First-principles data

1. stillwellite-type barium borophosphate, (11-20)-oriented surface, top layer 2 O, then BaP, 2 O and 2 B, from the bulk band edges: HSE06 electron affinity 0.33 eV
2. BiAlF6 (R-3), (01-12) surface, ending in F over 2 F, from the bulk band edges: HSE06 electron affinity 2.52 eV